single Ti atom adsorbed at a close-packed step of Mo(110) | PBEsol | energy at the step's foot relative to the terrace -0.868 eV
Si(110) with a monolayer of F (one on each outermost Si atom), etch step (*Si)SiF3 → *SiF + SiF2(g) (SiF2 leaving; once the site has reacted with 2 F2), 1.25 nm² supercell | HSE06-D3(BJ)//r²SCAN+rVV10 (remark: its k-points omit Γ, so the gap may be too wide; may include the relief of strain in an etched pit) | calculated gap of the thin slab with its surface states (after the step, with any gaseous product gone) 2.45 eV | highest occupied level of the slab (after the step, with any gaseous product gone, relative to vacuum) -7.43 eV | lowest unoccupied level of the slab (after the step, with any gaseous product gone, relative to vacuum) -4.97 eV